DFT results

crystal  space group  functional  result
Sr-Pt-Sn compound Sr2PtSn2  #12  DFT-r2SCAN  C44 33.2 GPa; C55 27.9 GPa; C66 23.3 GPa; C15 -6.6 GPa; C25 8.8 GPa; C35 -3.5 GPa
Ba2AlH7  C2/c  DFT-r2SCAN  C46 3.0 GPa
Fe2CoB2  Immm  DFT-r2SCAN  C11 341 GPa; C12 211 GPa; C13 179 GPa; C22 442 GPa; C23 105 GPa; C33 407 GPa
Ca2TiMoO6  P-1  r2SCAN+U  C44 100 GPa; C55 84.2 GPa; C66 109 GPa; C14 3.3 GPa; C15 2.8 GPa; C16 8.5 GPa